Task: estimate the HISS result for an N dangling bond (backed by two Si) near the interface of Si3N4 on Si(001) (0.0 Å into the Si from interface 2, total charge -1, reaction: N-H + H in a bond of the channel → bare N + H2) (remark: one path at one site in one model; the bonds that change differ from those named; the end is hardly a minimum; not checked against measurements).
Answer: energy of the final state relative to the neutral dangling bond alone, H2 in the gas and an electron at the conduction edge of Si -0.37 eV